First-principles data

According to r²SCAN with HSE06's shift, amorphous Al85Zr15 oxide (remark: a learned potential made the glass) has a calculated Tauc band gap of 5.57 eV and a real part of the refractive index at 633 nm of 1.789.

According to r2SCAN meta-GGA, amorphous AlSrSiON (29.6 at.% Al, 7 at.% Sr, 4.5 at.% Si, 56 at.% O and 2.9 at.% N) (remark: a learned potential made the glass) has an ε(0) of 8.38.

At the r²SCAN+rVV10 level, amorphous C38Si38H24 at 1.773 g/cm³ (remark: a learned potential made the glass) shows an elastic modulus of 93.6 GPa, an avg. bond length of 1.901 angstrom, a ΔE$_f$ of 0.147 eV per atom and a hydrostatic pressure of -2.8 GPa.

According to r²SCAN+rVV10, zirconium strontium oxynitride glass (Sr/(Zr+Sr) = 0.27, N/(N+O) = 0.27) (remark: a learned potential made the glass) has a ρ of 5.159 g/cm^3, an elastic modulus of 111 GPa, a mean coordination of the cations of 6.03, an avg. bond length of 2.274 angstrom and a ΔE$_f$ of -3.00 eV per atom.

At the r2SCAN meta-GGA level, amorphous Fe-B-Ta (24 at.% B and 19 at.% Ta, balance Fe) (remark: a learned potential made the glass) shows a ρ of 10.02 g/cm^3, a mean coordination number ⟨r⟩ of 11.8, an avg. bond length of 2.523 angstrom and a ΔE$_f$ of -0.0178 eV per atom.

At the r²SCAN+rVV10 level, amorphous niobium hafnium oxide (Nb$_{0.91}$Hf$_{0.09}$O$_{2.455}$) (remark: a learned potential made the glass) shows a mean coordination of the cations of 5.74, an avg. bond length of 1.977 angstrom and a ΔE$_f$ of -2.92 eV per atom.

According to r²SCAN with HSE06's shift, amorphous Sn62Si29In9 oxide (remark: a learned potential made the glass) has a calculated Tauc band gap of 2.89 eV and a real part of the refractive index at 633 nm of 1.896.

According to r²SCAN+rVV10, amorphous Si70Y30 oxynitride with 31% N (remark: a learned potential made the glass) has a ρ of 3.547 g/cm^3, an elastic modulus of 116 GPa, a mean coordination of the cations of 4.71, an avg. bond length of 1.944 angstrom and a ΔE$_f$ of -2.60 eV per atom.

According to r²SCAN+rVV10, amorphous SiBCaON (36.3 at.% Si, 2.5 at.% B, 2.5 at.% Ca, 18.8 at.% O and 40 at.% N) (remark: a learned potential made the glass) has a ρ of 2.828 g/cm^3, an elastic modulus of 181 GPa, a mean coordination of the cations of 4.10, an avg. bond length of 1.777 angstrom and a ΔE$_f$ of -1.61 eV per atom.

At the r²SCAN+rVV10 level, amorphous HfSiON (24.6 at.% Hf, 13.2 at.% Si, 35.5 at.% O and 26.7 at.% N) (remark: a learned potential made the glass) shows a ρ of 7.653 g/cm^3, an elastic modulus of 151 GPa, a mean coordination of the cations of 5.28, an avg. bond length of 2.019 angstrom and a ΔE$_f$ of -2.55 eV per atom.

At the r2SCAN meta-GGA level, amorphous Fe-B-Ta (13 at.% B and 9 at.% Ta, balance Fe) (remark: a learned potential made the glass) shows a ρ of 8.743 g/cm^3, a mean coordination number ⟨r⟩ of 12.3, an avg. bond length of 2.546 angstrom and a ΔE$_f$ of 0.0819 eV per atom.

At the r²SCAN+rVV10 level, amorphous titanium tantalum oxide (Ti$_{0.91}$Ta$_{0.09}$O$_{2.045}$) (remark: a learned potential made the glass) shows a ρ of 4.426 g/cm^3, an elastic modulus of 113 GPa, a mean coordination of the cations of 5.66, an avg. bond length of 1.945 angstrom and a ΔE$_f$ of -3.26 eV per atom.

According to r²SCAN with HSE06's shift, amorphous SiBCaMgON (20.5 at.% Si, 12.3 at.% B, 4.1 at.% Ca, 4.1 at.% Mg, 41.2 at.% O and 17.7 at.% N) (remark: a learned potential made the glass) has a calculated Tauc band gap of 5.46 eV and a real part of the refractive index at 633 nm of 1.651.

At the r2SCAN meta-GGA level, amorphous ZrHfON (21.2 at.% Zr, 15.3 at.% Hf, 44.4 at.% O and 19 at.% N) (remark: a learned potential made the glass) shows an ε(0) of 25.2.

According to r²SCAN with HSE06's shift, amorphous hafnium titanium zirconium aluminum oxide (Ti/(Hf+Ti+Zr+Al) = 0.2, Zr/(Hf+Ti+Zr+Al) = 0.11, Al/(Hf+Ti+Zr+Al) = 0.1) (remark: a learned potential made the glass) has a calculated Tauc band gap of 4.30 eV and a real part of the refractive index at 633 nm of 2.176.

According to r2SCAN meta-GGA, amorphous hafnium titanium aluminum oxide (Ti/(Hf+Ti+Al) = 0.3, Al/(Hf+Ti+Al) = 0.21) (remark: a learned potential made the glass) has an ε(0) of 18.9.

At the r²SCAN with HSE06's shift level, amorphous Te-Ge-Se (36 at.% Ge and 27 at.% Se, balance Te) (remark: a learned potential made the glass) shows a real part of the refractive index at 1550 nm of 3.700.

According to r²SCAN with HSE06's shift, amorphous Se-Ge-As-P (16 at.% Ge, 9 at.% As and 7 at.% P, balance Se) (remark: a learned potential made the glass; this method failed a lab check: Tauc gap, between like materials) has a calculated Tauc band gap of 1.64 eV.

At the r²SCAN with HSE06's shift level, amorphous Si61B26Ba13 oxide (remark: a learned potential made the glass) shows a calculated Tauc band gap of 6.88 eV and a real part of the refractive index at 633 nm of 1.529.

At the r²SCAN with HSE06's shift level, amorphous Se-Ge-Sb (17 at.% Ge and 11 at.% Sb, balance Se) (remark: a learned potential made the glass) shows a real part of the refractive index at 1550 nm of 2.678.

According to r²SCAN+rVV10, amorphous hafnium silicon lanthanum titanium oxide (Si/(Hf+Si+La+Ti) = 0.28, La/(Hf+Si+La+Ti) = 0.14, Ti/(Hf+Si+La+Ti) = 0.06) (remark: a learned potential made the glass) has a ρ of 6.748 g/cm^3, an elastic modulus of 116 GPa, a mean coordination of the cations of 5.79, an avg. bond length of 2.076 angstrom and a ΔE$_f$ of -3.49 eV per atom.

At the r²SCAN with HSE06's shift level, amorphous Zr-Si-Hf-O (cation ratio Zr:Si:Hf = 63:31:6) (remark: a learned potential made the glass) shows a calculated Tauc band gap of 5.40 eV and a real part of the refractive index at 633 nm of 1.942.

According to r2SCAN meta-GGA, amorphous tantalum titanium niobium oxide (Ti/(Ta+Ti+Nb) = 0.39, Nb/(Ta+Ti+Nb) = 0.21) (remark: a learned potential made the glass) has an ε(0) of 22.5.

At the HSE06 hybrid DFT level, amorphous aluminum silicon lanthanum oxide (Si/(Al+Si+La) = 0.42, La/(Al+Si+La) = 0.08) (remark: a learned potential made the glass) shows a calculated electronic band gap taking tail states into account of 5.55 eV.

According to r2SCAN meta-GGA, amorphous tin indium gallium tungsten oxide (In/(Sn+In+Ga+W) = 0.3, Ga/(Sn+In+Ga+W) = 0.22, W/(Sn+In+Ga+W) = 0.17) (remark: a learned potential made the glass) has an ε(0) of 14.1.

According to r²SCAN with HSE06's shift, amorphous Ge-Se-S-P (27 at.% Se, 22 at.% S and 12 at.% P, balance Ge) (remark: a learned potential made the glass) has a real part of the refractive index at 1550 nm of 3.099.

At the r²SCAN+rVV10 level, amorphous indium gallium hafnium oxide (Ga/(In+Ga+Hf) = 0.23, Hf/(In+Ga+Hf) = 0.13) (remark: a learned potential made the glass) shows a ρ of 6.917 g/cm^3, an elastic modulus of 114 GPa, a mean coordination of the cations of 5.50, an avg. bond length of 2.101 angstrom and a ΔE$_f$ of -2.11 eV per atom.

At the HSE06 hybrid DFT level, amorphous Ge36S64 (remark: a learned potential made the glass) shows a calculated band gap excluding tail states of 2.85 eV.

According to r²SCAN+rVV10, amorphous HfZrMgON (30.5 at.% Hf, 4.2 at.% Zr, 3.4 at.% Mg, 40.2 at.% O and 21.7 at.% N) (remark: a learned potential made the glass) has a ρ of 9.025 g/cm^3, an elastic modulus of 154 GPa, a mean coordination of the cations of 5.91, an avg. bond length of 2.122 angstrom and a ΔE$_f$ of -2.92 eV per atom.

According to r²SCAN+rVV10, amorphous Y55Zr30Nb15 oxide (remark: a learned potential made the glass) has a ρ of 5.264 g/cm^3, an elastic modulus of 123 GPa, a mean coordination of the cations of 6.45, an avg. bond length of 2.212 angstrom and a ΔE$_f$ of -3.65 eV per atom.

According to r2SCAN meta-GGA, amorphous Zn80W20 oxide (remark: a learned potential made the glass) has an ε(0) of 13.1.

According to r2SCAN meta-GGA, amorphous SiAlYON (20.8 at.% Si, 12 at.% Al, 7.2 at.% Y, 39.6 at.% O and 20.4 at.% N) (remark: a learned potential made the glass) has a formation energy E$_f$ of -2.447 eV per atom.